First-principles data

* amorphous SiO2 with 4.1 OH per nm², reaction Mo(cht)(CO)3 → Mo(cht)(CO)2* + CO (Mo(cht)(CO)3 = tricarbonyl(cycloheptatriene)molybdenum) at a full inhibitor layer of bis(dimethylamino)dimethylsilane (bound by SiMe2(NMe2)2 + H* → SiC4H12N* + C2H7N; 2.1 per nm²), less one molecule per cell,, 1.45 nm² cell, gas at 10 Pa: transition-state theory on r²SCAN+rVV10 (remark: not checked against measurements; a lower path may exist; an unconfirmed saddle; one patch of a glass that a learned potential made; the reference layer relaxed to a lower form; the separated products may be too high; the slab has a lower form; with estimated vibrations) log10 of the net rate per site in s⁻¹, ignoring competing reactions (150 °C) -15.6, log10 of the net rate per site in s⁻¹, ignoring competing reactions (250 °C) -12.5, log10 of the net rate per site in s⁻¹, ignoring competing reactions (350 °C) -10.4
* Cu(111) (clean surface), reaction RuO4 → RuO4* (between the inhibitors) at a full inhibitor layer of 1-hexyne (bound by BuCCH → C6H9* + ½ H2; 6.1 per nm²), 1.48 nm² cell, gas at 10 Pa: transition-state theory on rev-vdW-DF2//r²SCAN+rVV10 (remark: not checked against measurements; each molecule is taken to wait as the bound ion; from a constrained structure, not a true saddle; the adsorbed precursor is ionized, so this holds only at about one per cell; the inhibitors move aside, over an unknown barrier; the top may be a constrained point on the way into the layer; with estimated vibrations) log10 of the net rate per site in s⁻¹, ignoring competing reactions (150 °C) -7.1, log10 of the net rate per site in s⁻¹, ignoring competing reactions (250 °C) -5.6, log10 of the net rate per site in s⁻¹, ignoring competing reactions (350 °C) -4.9
* Cu2O(100) with 5.6 bridging OH per nm² (a model of copper's native oxide), reaction [C4H9O3P]H* + Ru(EtCp)2 → [C4H9O3P]Ru(EtCp)* + EtCpH (Ru(EtCp)2 = bis(ethylcyclopentadienyl)ruthenium) at a full inhibitor layer of butylphosphonic acid (bound by BuPO3H2 + OH* → PC4H10O3* + H2O; 5.6 per nm²), less one molecule per cell,, 1.43 nm² cell, gas at 10 Pa: transition-state theory on optB88-vdW//r²SCAN+rVV10 (remark: not checked against measurements; from a constrained structure, not a true saddle; the final products' energy is unknown; the reference layer relaxed to a lower form; with estimated vibrations) log10 of the net rate per site in s⁻¹, ignoring competing reactions (150 °C) -50.6, log10 of the net rate per site in s⁻¹, ignoring competing reactions (250 °C) -41.0, log10 of the net rate per site in s⁻¹, ignoring competing reactions (350 °C) -34.5
* bare Ru(0001), reaction Hf(NMe2)4 → Hf(NMe2)3* + NMe2* (Hf(NMe2)4 = tetrakis(dimethylamido)hafnium) at a full inhibitor layer of bis(dimethylamino)dimethylsilane (bound by SiMe2(NMe2)2 → SiC6H17N2* + ½ H2; 1.9 per nm²), 1.57 nm² cell, gas at 10 Pa: transition-state theory on rev-vdW-DF2//r²SCAN+rVV10 (remark: not checked against measurements; from a constrained structure, not a true saddle; the final products' energy is unknown; the inhibitors move aside, over an unknown barrier; with estimated vibrations) log10 of the net rate per site in s⁻¹, ignoring competing reactions (150 °C) -30.8, log10 of the net rate per site in s⁻¹, ignoring competing reactions (250 °C) -26.2, log10 of the net rate per site in s⁻¹, ignoring competing reactions (350 °C) -23.0
* bare (100) face of TiN, reaction MoO2Cl2 → MoO2Cl* + Cl* at a full inhibitor layer of pyridine (bound by pyridine → C5H4N* + ½ H2; 4.5 per nm²), 1.78 nm² cell, gas at 10 Pa: transition-state theory on rev-vdW-DF2//r²SCAN+rVV10 (remark: not checked against measurements; from a constrained structure, not a true saddle; the adsorbed precursor is ionized, so this holds only at about one per cell; the product can fall back, so it assumes a further step that takes 1 s; the top may be a constrained point on the way into the layer; with estimated vibrations) log10 of the net rate per site in s⁻¹, ignoring competing reactions (250 °C) -3.4, log10 of the net rate per site in s⁻¹, ignoring competing reactions (400 °C) -5.8, log10 of the net rate per site in s⁻¹, ignoring competing reactions (550 °C) -7.3
* amorphous Si₃N₄ with 4.3 NH₂ and 4.3 NH per 100 Å² of surface, reaction N-H* + HfCpCl3 → N-HfCl3* + CpH (HfCpCl3 = trichloro(cyclopentadienyl)hafnium), 1.16 nm² cell, gas at 10 Pa: transition-state theory on ωB97M-V//r²SCAN+rVV10 (remark: r2SCAN+rVV10 missed its lab check on sticking probabilities; its edge-sharing tetrahedra may be unusually reactive; one patch of a glass that a learned potential made; the slab has a lower form; with estimated vibrations) log10 of the net rate per site in s⁻¹, ignoring competing reactions (150 °C) -11.2, log10 of the net rate per site in s⁻¹, ignoring competing reactions (250 °C) -7.9, log10 of the net rate per site in s⁻¹, ignoring competing reactions (350 °C) -7.2, log10 of the net rate per site in s⁻¹, ignoring competing reactions (450 °C) -6.7
* amorphous HfO₂ with 6.7 OH/nm², reaction O-H* + MoOF4 → O-MoOF3* + HF, 1.19 nm² cell, gas at 10 Pa: transition-state theory on ωB97M-V//r²SCAN+rVV10 (remark: r2SCAN+rVV10 missed its lab check on sticking probabilities; includes a rearrangement of the surface; one patch of a glass that a learned potential made; the adsorbed molecule has a nearly broken bond; the products lie above the transition state; the saddle covers only part of the step) log10 of the net rate per site in s⁻¹, ignoring competing reactions (150 °C) -0.8, log10 of the net rate per site in s⁻¹, ignoring competing reactions (250 °C) 2.6, log10 of the net rate per site in s⁻¹, ignoring competing reactions (350 °C) 4.1, log10 of the net rate per site in s⁻¹, ignoring competing reactions (450 °C) 4.2
* H/Si(100)-(2×1) at one H per dimer atom, reaction Hacac → acac* + H* (by O-H scission, opening one of the surface's Si-Si bonds; Hacac = acetylacetone (enol)), 1.18 nm² cell, gas at 10 Pa: transition-state theory on r²SCAN+rVV10 (remark: this method missed its lab check on sticking probabilities; the product can fall back, so it assumes a further step that takes 1 s; the saddle may be that of another motion; with estimated vibrations) log10 of the net rate per site in s⁻¹, ignoring competing reactions (150 °C) -12.8, log10 of the net rate per site in s⁻¹, ignoring competing reactions (250 °C) -10.5, log10 of the net rate per site in s⁻¹, ignoring competing reactions (350 °C) -9.7, log10 of the net rate per site in s⁻¹, ignoring competing reactions (450 °C) -10.1
* amorphous Al₂O₃ surface with OH groups at a density of 7.2 nm⁻², following the adsorption step Ru(PhEt)(Et-chd) + O-H* → O-Ru(PhEt)(Et-chd·H)*, reaction Ru(PhEt)(Et-chd·H)* + H2 → Ru(Et-chd·H)(H2)* + PhEt (with further changes of bonds), 1.11 nm² cell, gas at 10 Pa: transition-state theory on optB88-vdW//r²SCAN+rVV10 (remark: not checked against measurements; a higher saddle may lie on the way; a lower path may exist; one patch of a glass that a learned potential made; other bonds change too; the slab has a lower form) log10 of the net rate per site in s⁻¹, ignoring competing reactions (150 °C) 1.4, log10 of the net rate per site in s⁻¹, ignoring competing reactions (250 °C) 1.8, log10 of the net rate per site in s⁻¹, ignoring competing reactions (350 °C) 2.2, log10 of the net rate per site in s⁻¹, ignoring competing reactions (450 °C) 2.4
* Mo(110) (clean surface), reaction MoOCl4 → MoOCl3* + Cl* at a full inhibitor layer of ethanol (bound by EtOH → C2H5O* + ½ H2; 5.9 per nm²), less one molecule per cell,, 1.54 nm² cell, gas at 10 Pa: transition-state theory on r²SCAN+rVV10 (remark: not checked against measurements; an upper limit; other bonds change too; the adsorbed precursor is ionized, so this holds only at about one per cell; the inhibitors move aside, over an unknown barrier; the reference layer relaxed to a lower form; with estimated vibrations) log10 of the net rate per site in s⁻¹, ignoring competing reactions (250 °C) 4.2, log10 of the net rate per site in s⁻¹, ignoring competing reactions (400 °C) 4.1, log10 of the net rate per site in s⁻¹, ignoring competing reactions (550 °C) 4.1
* hydroxylated m-ZrO₂(1̄11) with 4.5 bridging OH/nm², reaction [C4H12NSi]* + Ru(EtCp)2 → EtCp* + [C4H12NSi]Ru(EtCp)* (Ru(EtCp)2 = bis(ethylcyclopentadienyl)ruthenium) at a full inhibitor layer of bis(dimethylamino)dimethylsilane (bound by SiMe2(NMe2)2 + H* → SiC4H12N* + C2H7N; 2.3 per nm²), 1.33 nm² cell, gas at 10 Pa: transition-state theory on ωB97M-V//r²SCAN+rVV10 (remark: not checked against measurements; from a constrained structure, not a true saddle; the final products' energy is unknown; the reference layer relaxed to a lower form; with estimated vibrations) log10 of the net rate per site in s⁻¹, ignoring competing reactions (150 °C) -63.3, log10 of the net rate per site in s⁻¹, ignoring competing reactions (250 °C) -51.5, log10 of the net rate per site in s⁻¹, ignoring competing reactions (350 °C) -43.5
* amorphous Ta₂O₅ with 4.7 OH/nm², reaction O-H* + MoOF4 → O-MoF4(OH)*, 1.27 nm² cell, gas at 10 Pa: transition-state theory on optB88-vdW//r²SCAN+rVV10 (remark: r2SCAN+rVV10 missed its lab check on sticking probabilities; a lower path may exist; a proton moves first, over the path's highest saddle; includes a surface proton's move; one patch of a glass that a learned potential made; other bonds change too; the product can fall back, so it assumes a further step that takes 1 s; the slab has a lower form) log10 of the net rate per site in s⁻¹, ignoring competing reactions (150 °C) -1.2, log10 of the net rate per site in s⁻¹, ignoring competing reactions (250 °C) -0.9, log10 of the net rate per site in s⁻¹, ignoring competing reactions (350 °C) -1.6, log10 of the net rate per site in s⁻¹, ignoring competing reactions (450 °C) -3.2
* W(110) (clean surface), reaction HfCp(NMe2)3 → Hf(C5H5)(NMe2)2* + NMe2* (HfCp(NMe2)3 = (cyclopentadienyl)tris(dimethylamido)hafnium) at a full inhibitor layer of (dimethylamino)trimethylsilane (bound by SiMe3(NMe2) → SiC5H14N* + ½ H2; 2.0 per nm²), 1.48 nm² cell, gas at 10 Pa: transition-state theory on optB88-vdW//r²SCAN+rVV10 (remark: not checked against measurements; from a constrained structure, not a true saddle; the final products' energy is unknown; the inhibitors move aside, over an unknown barrier; with estimated vibrations) log10 of the net rate per site in s⁻¹, ignoring competing reactions (150 °C) -30.6, log10 of the net rate per site in s⁻¹, ignoring competing reactions (250 °C) -26.1, log10 of the net rate per site in s⁻¹, ignoring competing reactions (350 °C) -23.0
* Pt(111) (clean surface), reaction HfCl4 → HfCl3* + Cl* at a full inhibitor layer of (dimethylamino)trimethylsilane (bound by SiMe3(NMe2) → SiC5H14N* + ½ H2; 1.8 per nm²), 1.67 nm² cell, gas at 10 Pa: transition-state theory on optB88-vdW//r²SCAN+rVV10 (remark: not checked against measurements; from a constrained structure, not a true saddle; the inhibitors move aside, over an unknown barrier; the product can fall back, so it assumes a further step that takes 1 s; the top may be a constrained point on the way into the layer; with estimated vibrations) log10 of the net rate per site in s⁻¹, ignoring competing reactions (150 °C) -1.5, log10 of the net rate per site in s⁻¹, ignoring competing reactions (250 °C) -3.6, log10 of the net rate per site in s⁻¹, ignoring competing reactions (350 °C) -5.0